Computed values

fluorite calcium fluoride by TPSS → hole mass (harmonic mean over directions) 1.961 m_e
rock-salt calcium selenide (space group Fm3̄m), at 4 GPa by PBEsol+D3 → hole mass (harmonic mean over directions) 0.350 m_e